Simulation summary

At the DD-r2SCAN level, Sn on Ga's site next to a vacancy of Ga in InGaZnO4 (space group P2/m) (with its cations ordered, net spin 1 μB at charge +1 and 2 μB at charge 0, in a metastable form at charge +1) (remark: may be a broken-symmetry spin state; one charge is never the lowest (negative U); the spin is unsure; such values missed their lab check) shows an energy released on relaxing charge state +1 from the equilibrium geometry of charge state 0 to its own of 1.11 eV, a Huang–Rhys factor for lattice relaxation after the charge-state change 0 → +1, evaluated in charge state +1 of 34, an effective phonon frequency ħΩ for charge state +1 in the +1/0 configuration coordinate diagram of 28 meV, an energy released on relaxing charge state 0 from the equilibrium geometry of charge state +1 to its own of 1.18 eV, a Huang–Rhys factor for lattice relaxation after the charge-state change +1 → 0, evaluated in charge state 0 of 33 and an effective phonon frequency ħΩ for charge state 0 in the +1/0 configuration coordinate diagram of 31 meV.